Crystal; Space group; Case; Theory; Result
K5AgO2S; No. 123; -; r2SCAN+rVV10; "D_calc 2.51 g/cc; signed distance to the hull of all other phases (positive above) 33 meV per atom; crystal binding energy relative to isolated atoms 2.99 eV per atom"
TbSnGe; No. 63; -; r²SCAN; "D_calc 8.12 g/cc; signed distance to the hull of all other phases (positive above) -8 meV per atom; density of states at the Fermi level 0.40 per eV per atom"
LiCdAl3P4; No. 215; -; r²SCAN; "D_calc 2.99 g/cc; signed distance to the hull of all other phases (positive above) 61 meV per atom; crystal binding energy relative to isolated atoms 3.62 eV per atom"
Co4IrPt4; No. 139; -; r²SCAN; "D_calc 16.46 g/cc; signed distance to the hull of all other phases (positive above) 31 meV per atom; crystal binding energy relative to isolated atoms 5.51 eV per atom; density of states at the Fermi level 0.67 per eV per atom"
Ag6PtF12; R-3; -; r²SCAN; "D_calc 6.28 g/cc; signed distance to the hull of all other phases (positive above) -3 meV per atom; crystal binding energy relative to isolated atoms 3.12 eV per atom; density of states at the Fermi level 0.39 per eV per atom"
IrOsSbTeSeS; Pc; no spin; r2SCAN+rVV10; "D_calc 10.72 g/cc; crystal binding energy relative to isolated atoms 4.90 eV per atom"
Ru4GaGe3; No. 229; -; r²SCAN; "D_calc 10.61 g/cc; crystal binding energy relative to isolated atoms 5.23 eV per atom; density of states at the Fermi level 0.235 per eV per atom"
Os3Ir7Al11; No. 160; -; r²SCAN; "D_calc 12.62 g/cc; signed distance to the hull of all other phases (positive above) 57 meV per atom; crystal binding energy relative to isolated atoms 6.27 eV per atom; density of states at the Fermi level 0.33 per eV per atom"
LiInN; No. 187; -; r²SCAN; "D_calc 5.66 g/cc; signed distance to the hull of all other phases (positive above) 62 meV per atom; crystal binding energy relative to isolated atoms 3.22 eV per atom"
Er2O2(CN2); P-3m1; -; r²SCAN; "D_calc 7.20 g/cc; signed distance to the hull of all other phases (positive above) -68 meV per atom"
Cr3Si-type Zr3Hg; -; -; r²SCAN; "D_calc 9.04 g/cc; signed distance to the hull of all other phases (positive above) -70 meV per atom; crystal binding energy relative to isolated atoms 4.60 eV per atom; density of states at the Fermi level 0.73 per eV per atom"
LuPdIn; No. 189; -; r²SCAN; "D_calc 10.58 g/cc; signed distance to the hull of all other phases (positive above) -29 meV per atom; crystal binding energy relative to isolated atoms 4.47 eV per atom; density of states at the Fermi level 0.70 per eV per atom"
MgCdSn2P4; No. 82; -; r2SCAN+rVV10; "D_calc 4.14 g/cc; signed distance to the hull of all other phases (positive above) -1 meV per atom; crystal binding energy relative to isolated atoms 3.32 eV per atom"
TbIrSe3; No. 62; -; r2SCAN+rVV10; "D_calc 9.32 g/cc; signed distance to the hull of all other phases (positive above) 141 meV per atom"
TiSn3; P42/mnm; -; r²SCAN; "D_calc 6.69 g/cc; signed distance to the hull of all other phases (positive above) 83 meV per atom; density of states at the Fermi level 0.34 per eV per atom"
Mg4Sc5In3S16; P2; -; r2SCAN+rVV10; "D_calc 3.21 g/cc; signed distance to the hull of all other phases (positive above) 16 meV per atom; crystal binding energy relative to isolated atoms 4.72 eV per atom"
Sc2Ru4SnTe; No. 123; -; r²SCAN; "D_calc 9.59 g/cc; signed distance to the hull of all other phases (positive above) 67 meV per atom; crystal binding energy relative to isolated atoms 5.40 eV per atom; density of states at the Fermi level 0.05 per eV per atom"
Lu3Th7Pt7Au3Pb7Sn3; No. 160; -; r2SCAN+rVV10; "D_calc 12.67 g/cc; signed distance to the hull of all other phases (positive above) 9 meV per atom; crystal binding energy relative to isolated atoms 5.78 eV per atom"
RuSn4Te2; No. 164; -; r²SCAN; "D_calc 6.84 g/cc; signed distance to the hull of all other phases (positive above) 155 meV per atom; crystal binding energy relative to isolated atoms 3.48 eV per atom; density of states at the Fermi level 0.60 per eV per atom"
Bi2Cu4Sc3O6; No. 164; -; r²SCAN; "D_calc 6.51 g/cc; signed distance to the hull of all other phases (positive above) 158 meV per atom; crystal binding energy relative to isolated atoms 5.27 eV per atom; density of states at the Fermi level 0.14 per eV per atom"
HfB2O5; No. 14; -; GGA-PBEsol; "D_calc 6.87 g/cc; signed distance to the hull of all other phases (positive above) -31 meV per atom"
LiSrLa3ZnSb2O12; Pc; -; r²SCAN; "D_calc 6.56 g/cc; signed distance to the hull of all other phases (positive above) 2 meV per atom; crystal binding energy relative to isolated atoms 5.50 eV per atom"
NaLiMgSiTe4; No. 82; -; r²SCAN; "D_calc 3.80 g/cc; signed distance to the hull of all other phases (positive above) 12 meV per atom; crystal binding energy relative to isolated atoms 3.02 eV per atom"
Ta6PdTe; No. 11; -; r²SCAN; "D_calc 14.45 g/cc; crystal binding energy relative to isolated atoms 6.88 eV per atom; density of states at the Fermi level 0.553 per eV per atom"
Cs2TeCl2F4; No. 15; -; r²SCAN; "D_calc 3.60 g/cc; signed distance to the hull of all other phases (positive above) 46 meV per atom; crystal binding energy relative to isolated atoms 3.35 eV per atom"
Li3La4CuO4Te4; P-42m; -; r²SCAN; "D_calc 5.92 g/cc; signed distance to the hull of all other phases (positive above) 2 meV per atom; crystal binding energy relative to isolated atoms 5.21 eV per atom"
InGa2P3; No. 9; -; r²SCAN; "D_calc 4.38 g/cc; signed distance to the hull of all other phases (positive above) 15 meV per atom; crystal binding energy relative to isolated atoms 3.50 eV per atom"
Au2SiS3; No. 2; -; r²SCAN; "D_calc 5.24 g/cc; signed distance to the hull of all other phases (positive above) 29 meV per atom; crystal binding energy relative to isolated atoms 3.80 eV per atom"
CaSi2O5; No. 62; -; r2SCAN+rVV10; "D_calc 2.91 g/cc; signed distance to the hull of all other phases (positive above) 68 meV per atom; crystal binding energy relative to isolated atoms 6.41 eV per atom"
Ba8V15ReO40(SeO3)8; Pm; -; r²SCAN; "D_calc 4.50 g/cc; crystal binding energy relative to isolated atoms 5.38 eV per atom; density of states at the Fermi level 0.092 per eV per atom"
Y2PtTe2; No. 62; -; r2SCAN+rVV10; "D_calc 7.62 g/cc; signed distance to the hull of all other phases (positive above) 158 meV per atom; crystal binding energy relative to isolated atoms 5.34 eV per atom; density of states at the Fermi level 0.10 per eV per atom"
CsLiCa2Re2O10; No. 63; -; r²SCAN; "D_calc 4.77 g/cc; signed distance to the hull of all other phases (positive above) 47 meV per atom; crystal binding energy relative to isolated atoms 5.45 eV per atom"